First-principles data

- monoclinic Gd₄O₇BCl(102̄) surface (P2₁/c, No. 14): DFT-r2SCAN E_vac − E_VBM 6.13 eV
- trigonal Ga₂Mn₂S₅(0001) surface (P3̄m1, No. 164): r2SCAN+U+rVV10 E_vac − E_VBM 5.02 eV
- tetragonal SnGa₂CdN₄(102) surface (I4̄2m, No. 121): DFT-r2SCAN E_vac − E_VBM 5.28 eV
- cubic Al₆Ca₄O₁₃(110) surface (I4̄3m, No. 217): DFT-r2SCAN E_vac − E_VBM 4.81 eV